Calculated properties

- orthorhombic In2Sc2AlN5 (Imm2, No. 44): HSE06 computed minimum direct energy gap 2.740 eV
- monoclinic SnSr2SiO6 (P2_1, No. 4): r2SCAN mean electronic dielectric constant ε_∞ 3.063, n_∞ (orientational average) 1.750
- cubic MgAu2Ce (Fm-3m, No. 225): WC net magnetic moment μ 0.2 μ_B/atom
- orthorhombic NaCl (Cmcm, No. 63): r2SCAN+rVV10 enthalpy of formation -2.1 eV/atom [expt.: NaCl (cubic, Fm-3m): formation enthalpy = -411.3 kJ/mol (298 K)]